{"compound": "SiO2", "space_group": "P21/c", "method": "optB86b-vdW", "orientationally averaged effective hole mass (harmonic average) [m_0]": 3.321}
{"compound": "C10H10Cl2CdN6O2", "space_group": "P-1", "method": "LDA", "remark": "doubtful", "orientationally averaged effective hole mass (harmonic average) [m_0]": 2.363}
{"compound": "K5AgAs2", "space_group": "R-3m", "system": "lattice fixed to that of Rb5AgAs2", "method": "r²SCAN", "remark": "doubtful", "orientationally averaged effective hole mass (harmonic average) [m_0]": 1.193}
{"compound": "Bi2Si3O9", "space_group": "P63/m", "method": "r²SCAN", "orientationally averaged effective hole mass (harmonic average) [m_0]": 1.966}
{"compound": "Ca3SiN3", "space_group": "R-3", "method": "PBEsol", "orientationally averaged effective hole mass (harmonic average) [m_0]": 1.040}
{"compound": "Hf2NbVO8F2", "space_group": "Cm", "system": "at 2 GPa", "method": "r²SCAN", "remark": "doubtful", "orientationally averaged effective hole mass (harmonic average) [m_0]": 5.998}
{"compound": "dicalcium germanate", "space_group": "Ama2", "system": "lattice fixed to that of Sr2GeO4", "method": "r²SCAN", "remark": "doubtful", "orientationally averaged effective hole mass (harmonic average) [m_0]": 1.228}
{"compound": "TaNb3O8F4", "space_group": "Pmm2", "method": "PBEsol", "remark": "doubtful", "orientationally averaged effective hole mass (harmonic average) [m_0]": 1.423}
{"compound": "In2PbS5", "space_group": "P1", "system": "on the lattice of In2SnS5", "method": "PBEsol", "orientationally averaged effective hole mass (harmonic average) [m_0]": 0.456}
{"compound": "Mg2CdSn3O6", "space_group": "Cm", "system": "strained +4.5% in shear between [100] and [010]", "method": "MGGAC", "remark": "doubtful", "orientationally averaged effective hole mass (harmonic average) [m_0]": 0.925}
{"compound": "Na2ZnSiTe4", "space_group": "I-4", "method": "PBEsol", "remark": "doubtful: it relaxed to a cell whose proportions differ from the given one's by over 8%", "orientationally averaged effective hole mass (harmonic average) [m_0]": 0.387}
{"compound": "KLaSn2O6", "space_group": "P4/mmm", "system": "under uniaxial strain of -1.2% in the [100] direction", "method": "PBEsol", "remark": "doubtful", "orientationally averaged effective hole mass (harmonic average) [m_0]": 1.972}
{"compound": "ordered Hg0.6Zn0.4Te", "space_group": "Cm", "method": "EV93", "orientationally averaged effective hole mass (harmonic average) [m_0]": 0.085}
{"compound": "Mg5ZnSe3Te3", "space_group": "P3m1", "system": "biaxial ε∥ = +1.5%, (11-20) plane", "method": "BLYP", "orientationally averaged effective hole mass (harmonic average) [m_0]": 0.364, "energy difference ΔE with respect to the unstrained lattice [meV atom⁻¹]": 2.993, "average in-plane normal stress (+ tensile, − compressive) [GPa]": 0.985}
{"compound": "Li2TlAsS4", "space_group": "I-42m", "system": "+0.5% biaxial strain in the (100) plane", "method": "SCAN", "remark": "doubtful", "orientationally averaged effective hole mass (harmonic average) [m_0]": 0.554}
{"compound": "indium telluride chloride", "space_group": "C2/m", "method": "MGGAC", "remark": "doubtful: the cells may differ in a second way, such as a distortion that only some of them made, so their differences needn't come from the stated change", "orientationally averaged effective hole mass (harmonic average) [m_0]": 0.889}
{"compound": "Mg3Zn3S5Se", "space_group": "P1", "system": "-2.4% uniaxial strain along [100]", "method": "r²SCAN", "orientationally averaged effective hole mass (harmonic average) [m_0]": 0.621, "energy difference ΔE with respect to the unstrained lattice [meV atom⁻¹]": 2.778, "uniaxial stress σ (positive in tension) [GPa]": -1.647}
{"compound": "K2CdGe", "space_group": "Cmcm", "method": "r²SCAN", "remark": "doubtful: the gap is so narrow that the bands may be inverted", "orientationally averaged effective hole mass (harmonic average) [m_0]": 0.748}
{"compound": "niobia", "space_group": "Pmma", "system": "biaxial ε∥ = -2%, (001) plane", "method": "PBEsol", "orientationally averaged effective hole mass (harmonic average) [m_0]": 1.683, "energy difference ΔE with respect to the unstrained lattice [meV atom⁻¹]": 14.71, "average in-plane normal stress (+ tensile, − compressive) [GPa]": -9.426}
{"compound": "Pb2Hg2SeTe3", "space_group": "P-4m2", "method": "MS1", "orientationally averaged effective hole mass (harmonic average) [m_0]": 0.406}
{"compound": "KAlSe2", "space_group": "I-42d", "method": "vdW-DF3-opt1", "orientationally averaged effective hole mass (harmonic average) [m_0]": 0.628}
{"compound": "VS2H", "space_group": "R3m", "system": "under uniaxial strain of +3% in the [1-100] direction", "method": "r2SCAN+D3(BJ)", "orientationally averaged effective hole mass (harmonic average) [m_0]": 1.908, "energy difference ΔE with respect to the unstrained lattice [meV atom⁻¹]": 7.011, "uniaxial stress σ (positive in tension) [GPa]": 5.581}
{"compound": "BaSrAl2F10", "space_group": "C2", "system": "lattice fixed to that of BaSrGa2F10", "method": "EV93", "remark": "doubtful", "orientationally averaged effective hole mass (harmonic average) [m_0]": 8.210}
{"compound": "C8H6Te2", "space_group": "P2_1/c", "method": "r2SCAN+rVV10", "remark": "doubtful", "orientationally averaged effective hole mass (harmonic average) [m_0]": 1.343}
{"compound": "rhombohedral elemental sulfur", "space_group": "R-3", "system": "under biaxial strain of +2.25% in the (0001) plane, other dimensions fixed", "method": "LDA", "orientationally averaged effective hole mass (harmonic average) [m_0]": 1.981, "energy difference ΔE with respect to the unstrained lattice [meV atom⁻¹]": 3.513, "average in-plane normal stress (+ tensile, − compressive) [GPa]": 1.230}
{"compound": "PbZn5Se2Te4", "space_group": "P3m1", "method": "r²SCAN", "orientationally averaged effective hole mass (harmonic average) [m_0]": 0.339}
{"compound": "RaMgAsH", "space_group": "P3m1", "method": "WC", "orientationally averaged effective hole mass (harmonic average) [m_0]": 0.766}
{"compound": "ordered Ga0.2Al0.8As", "space_group": "I-4m2", "system": "under uniaxial strain of +1% in the [110] direction", "method": "r2SCAN+rVV10", "orientationally averaged effective hole mass (harmonic average) [m_0]": 0.256}
{"compound": "ScAl5B2N8", "space_group": "P3m1", "method": "LAK", "orientationally averaged effective hole mass (harmonic average) [m_0]": 1.215}
{"compound": "germanium disulphide", "space_group": "I-42d", "system": "under biaxial strain of +2% in the (100) plane, other dimensions fixed", "method": "MS0", "remark": "doubtful", "orientationally averaged effective hole mass (harmonic average) [m_0]": 1.582}
{"compound": "Na2ZnBr4", "space_group": "Cmmm", "system": "biaxial ε∥ = +1%, (001) plane", "method": "GLLB-SC", "remark": "doubtful", "orientationally averaged effective hole mass (harmonic average) [m_0]": 1.379}
{"compound": "I2Br", "space_group": "C2", "system": "under uniaxial strain of -1% in the [100] direction", "method": "GLLB-SC", "remark": "doubtful", "orientationally averaged effective hole mass (harmonic average) [m_0]": 1.025}